Formula, Space group, Method, Result
BaSb, "P63/mmc, no. 194", DFT-LDA, electronic DOS in a window of about ±0.2 eV centered on the Fermi energy 1.341 states/eV per atom; avg. Fermi velocity vF 2.935 10⁵ m/s
TiWS3Se, "P3m1, no. 156", rVV10, enthalpy of formation -0.98 eV atom⁻¹
Ca6Al2O, "Fm-3m, no. 225", HISS, calculated band-gap energy 0.00 eV
ordered MgGe0.5Si0.5P2, "I-4, no. 82", PET-OMat-S (machine-learned potential), Hill-averaged shear modulus GH 32.75 GPa; Hill-averaged Young's modulus 84.44 GPa; C11 106.7 GPa; C12 47.77 GPa; C13 54.44 GPa; C33 78.69 GPa